Calculated properties

## InGaZnO4 in the amorphous phase, O atom (bonded to 2 In and 2 Ga; 3.80 Å from the defect) at interstitial H (charge -1; as H on metal; nearest metals Ga at 1.9 Å, In at 1.9 Å, Ga at 3.2 Å, Ga at 3.2 Å and Ga at 3.4 Å)
LAK on r2SCAN geometries results
remark: such values missed their lab check; a learned potential made the glass; usually not the lowest form at this charge; includes a lasting rearrangement of the glass
¹⁷O QCC (C_Q): 2.53 MHz